Computed values

Calculations on Ca3Ag3As2P (P-62m) with revTPSS yield an E_form of -0.8 eV per atom. With MS2, we obtain for CsZnI3 (C2/m) (remark: doubtful: it includes the strain energy of another functional's geometry) an E_form of -1.2 eV per atom. With MACE-MPA-0 (machine-learned potential), we obtain for BaPd8P2 (C2/m) an E_form of -0.5 eV per atom. With HSE06, we obtain for Y4SiPSe2 (P2/m) an E_form of -1.8 eV per atom.